{"compound": "gaseous [SrBr2]2", "method": "PBE0-D3(BJ)", "dipole moment of the molecule, μ [D]": 12.51, "energy of the highest occupied molecular orbital [eV]": -6.88, "calculated HOMO/LUMO gap, ΔE_H-L [eV]": 4.64, "ZPE [kJ mol⁻¹]": 8.1, "standard molar entropy at 298 K [J/(mol K)]": 474, "wavenumber of the strongest IR-active mode in the harmonic approximation [cm⁻¹]": 179}
{"compound": "gaseous AlCl(NEtMe)", "system": "name: chloro(ethylmethylamido)aluminium", "method": "ωB97M-V without VV10//ωB97X-D3(BJ)", "permanent dipole moment (PDM) [D]": 2.73}
{"compound": "gaseous MoO2(CH3O)I", "method": "ωB97X-D3(BJ)", "electric dipole magnitude [D]": 3.54}
{"compound": "gaseous Cu(C2H5)", "method": "ωB97X-D3(BJ)", "electric dipole magnitude [D]": 2.28}